Calculated properties

According to DFT-r2SCAN, Mo substituting for Al at the Σ3 (111)[1-10] symmetric tilt grain boundary in CsCl-type NiAl (substituting on the most open Al site, one solute atom per 0.57 nm²) (remark: not checked against measurements) has an E_seg vs. substitutional solute in bulk NiAl (E_seg < 0: segregation favored) of -0.80 eV.
At the transition-state theory on r2SCAN+rVV10 level, the reaction N-H* + TaCl5 → N-TaCl4* + HCl on a-Si3N4 with 4.3 NH2/nm² and 4.3 NH/nm² (1.16 nm² periodic slab, gas held at 10 Pa) (remark: this method missed its lab check on sticking probabilities; includes a surface proton's move; its edge-sharing tetrahedra may be unusually reactive; one patch of a glass that a learned potential made; the slab has a lower form) shows an Arrhenius Ea of the reaction from the adsorbed state at 250 °C of 0.88 eV, a log10 of the pre-exponential factor for the reaction from the adsorbed state in s⁻¹ at 250 °C of 12.8 and a log10 of the forward rate constant from the adsorbed state (s⁻¹) at 250 °C of 4.3.
According to ωB97X-D3(BJ), the silyl-transfer reaction SiCl4 + SiHCl3 → Si2Cl6 + HCl in the gas phase has an entropy of reaction at 298 K and 1 bar of -13.3 J/(mol K) and a vibrational zero-point term in ΔrH of -6.7 kJ mol⁻¹.
According to DFT-r2SCAN, GaN (space group P6_3mc) doped with 9.2×10²⁰ cm⁻³ of Mg replacing 2.08% of the Ga atoms (periodically doped with neutral impurities, r2SCAN cell parameters from before doping, excluding SOC) (remark: not checked against measurements) has a Fermi level depth below the valence band maximum (undoped host, rigid-band approximation, same hole concentration) of 0.133 eV and a g(EF) of the undoped host in the rigid-band model at equal hole concentration of 1.1e+22 per eV per cm³.